Computed values

| Formula | Space group | System | Functional | Remark | Result |
|---|---|---|---|---|---|
| amorphous oxide with a metal composition of In:Ga:Zn = 1:2:1 | - | In atom (bonded to 6 O at 2.07 to 2.52 Å), quenched sample no. 2, free of defects | DFT-r2SCAN | such values missed their lab check, which had only other elements; a learned potential made the glass | ¹¹⁵In quadrupolar coupling constant C_Q -210 MHz; electric-field-gradient (EFG) asymmetry η 0.61 |
| indium aluminum arsenide In$_{3}$AlAs$_{4}$ | P-43m | Fe$_{In}$ defect, ordered alloy, chemical potentials referenced to the elemental phases | rev-vdW-DF2 with HSE06 band edges | not checked against measurements | defect formation energy at mid-gap 1.43 eV; stable charge state q at midgap E$_{F}$ 0.00 e |